First-principles data

CaLiSi2 [Pnma, #62], r²SCAN meta-GGA geometry, axes labelled c, a, b from longest to shortest / GGA-PBEsol / mean Fermi velocity vF: 4.41 ×10⁵ m/s
surface reaction CH3C(CH2)OH_ads → CH3C(CH)OH_ads + H_ads on single-crystal Rh(111) / r²SCAN+rVV10//rev-vdW-DF2 (remark: the same calculation in rev-vdW-DF2 missed its lab check; the slab's lower magnetic state isn't used) / intrinsic activation energy of the surface step, from the adsorbed reactant: 0.32 eV / transition-state energy referenced to the vapour-phase reactant: -1.33 eV
electron-impact ion-pair formation from gas-phase MoSCl3 giving MoSCl2⁺ and Cl⁻ / B2GP-PLYP-D3(BJ)//ωB97X-D3(BJ) (remark: not checked against measurements; spin-contaminated) / 0 K thermochemical limit for the reaction: 8.74 eV
Sn-segregated Mo(001)/TiN(001) coincidence interface, one solute atom per 0.79 nm², with TiN strained -0.7% and -0.7% to fit a 8:9 surface-cell match at 45° rotation / GGA-PBEsol (remark: not checked against measurements; an idealized interface, with no sites tried inside the TiN) / minimum segregation energy over all sites, relative to a substitutional site in bulk Mo (negative if bound): -1.29 eV